ClO3SeTb [Pnma], (010) face, slab thickness = 3.5 Å | HISS | ionization energy 8.52 eV
Mo3ReS4Se4 [Imm2], point defect W_Mo (next to 4 S and 2 Se), on 1 of 6 sublattice sites | r2SCAN+rVV10 (remark: doubtful: the average over energy may be far from the value at the Fermi level itself, and can even change the other way) | density of states within about 0.4 eV of the Fermi level 0.225 states/eV per atom
CaSiZn [P63/mmc], (11-20) face, slab thickness = 4.2 Å | r²SCAN | mean distance to the nearest neighbour 2.545 Å | distance between the film's outermost nuclei 1.999 Å | shortest distance between two atoms 2.336 Å
zinc orthotitanate (Zn2TiO4) [P4322] | r2SCAN+D3(BJ)-ATM | formation energy -2.38 eV/atom; vs lab value: formation enthalpy -1649.8 kJ/mol (tetragonal, 298 K)
B2Pt5 [C2/c] | PET-OMat-S (machine-learned potential) (remark: without LO-TO splitting) | highest zone-center phonon frequency 608 cm-1
BeGeTe4Tl2 [I-42m], (001) face, slab thickness = 16.4 Å | r²SCAN | surface energy 0.52 J/m2
BaLaMg5Si3 [Imm2] | MACE-MPA-0 (machine-learned potential) | shear modulus (Hill average) 31.99 GPa | Young's modulus (Hill average) 78.42 GPa | highest zone-centre vibration of the computed cell 342.6 cm⁻¹ | energy of mixing from La2Mg5Si3 and Ba2Mg5Si3 in the P4mm structure 15.92 meV/atom | Poisson's ratio (Hill average) 0.226 | longitudinal speed of sound in a polycrystal 5.225 km/s
Cd5MgTe6 [R3] | HISS | computed widest gap near the Fermi level 2.159 eV | computed gap between filled and empty levels 2.159 eV
B2FeRh5Sc2 [P4/mbm], point defect Zr_Sc, on 1 of 8 sublattice sites | GGA-PBEsol | substitution energy 0.29 eV
Ti5V7 [P-3m1], (10-10) face, slab thickness = 8.6 Å | r²SCAN | surface energy 2.00 J/m2
Ga2MnNi3 [P-3m1], (10-10) face, slab thickness = 14.0 Å | HSE | computed band gap 0.00 eV
kesterite AgCuS4SnZn | revTPSS (remark: doubtful: it includes the strain energy of another functional's geometry) | energy of mixing from Cu2ZnSnS4 and Ag2ZnSnS4 in the I-42m structure 4.778 meV/atom
HfPd2Pt [Cmcm] | PET-MAD-S 1.6 (machine-learned potential) | bulk modulus 188 GPa
Cd2HgO3 [R-3m], (10-10) face, slab thickness = 3.9 Å | r²SCAN | density of states within about 0.2 eV of the Fermi level 0.333 states/eV per atom
Al2As5B2In [P1] | r²SCAN | computed widest gap near the Fermi level 0.565 eV | computed gap between filled and empty levels 0.565 eV
InZr2 [Cmcm] | r²SCAN | bulk modulus 104 GPa
HfS3Se3Zr2 [Cm] | PET-OMat-S+D3(BJ) (machine-learned potential) | shear modulus (Hill average) 27.70 GPa | Young's modulus (Hill average) 67.87 GPa | Poisson's ratio (Hill average) 0.225
mercuric sulfide (HgS) [Pmmn], (100) face, slab thickness = 8.4 Å | HSE | electron affinity 4.69 eV
Br2CdCl2Rb2 [I4/mmm], point defect I_Br, on 1 of 10 sublattice sites | r²SCAN | computed widest gap near the Fermi level 3.212 eV | computed gap between filled and empty levels 3.212 eV
CaI6KSb [P312] | EV93 (remark: doubtful) | hole mass (harmonic mean over directions) 6.285 m_e
RuZr5 [P4/mmm], point defect V_Zr[0] (site 1 of 3), 24-site supercell | r2SCAN-L (remark: doubtful: the average over energy may be far from the value at the Fermi level itself, and can even change the other way) | density of states within about 0.4 eV of the Fermi level 1.141 states/eV per atom
S6Sn3Te2Zr [Cm], point defect P_S (site 2 of 4), on 1 of 12 sublattice sites | GGA-PBEsol | substitution energy 1.45 eV
YDS (Y2Si2O7) [P21/m], point defect W_Y, on 1 of 8 sublattice sites | HSE (remark: doubtful: two programs disagree under PBEsol) | largest spin moment on one atom 1.762 μB
Fe5GaGeMn [Amm2] | SevenNet-0 (machine-learned potential) | bulk modulus 96 GPa
CrO5P [Cc] | r²SCAN | largest spin moment on one atom 0.884 μB
GeSi5C5Sn [P3], As substituting for C (site 2 of 3), 1 in 30 | HSE | computed widest gap near the Fermi level 2.195 eV | computed gap between filled and empty levels 0.000 eV
AuBiLa [P63/mmc], point defect V_Au[0], 36-site supercell | HSE (remark: doubtful) | net spin moment of the cell 0.000 μB | largest spin moment on one atom 0.000 μB
NiO4Ta [I41md], (110) face, slab thickness = 11.6 Å | HISS (remark: doubtful: it includes the strain energy of another functional's geometry) | surface energy 1.04 J/m2
Cs2PtHgBr6 [I4/mmm], (100) surface, 3.9 Å film | GGA-PBEsol | electron affinity 4.08 eV
Ir2Mg3RhSn3 [P-62m], point defect Mg_Sn[0], 27-atom host supercell, chemical potentials taken from the elemental phases | optPBE-vdW (remark: doubtful) | formation energy 0.11 eV
Ga3N2P [Cm], point defect Sb_N (site 3 of 4), on 1 of 12 sublattice sites | r²SCAN | lattice constant a 12.89 Å | lattice constant b 3.475 Å | lattice constant c 8.213 Å | mean distance from the doped site to its 4 nearest neighbours 2.459 Å | change in volume per atom 6.034 %
L21 InPd2Ti, (110) face, slab thickness = 4.5 Å | GGA-PBEsol | surface energy 1.41 J/m2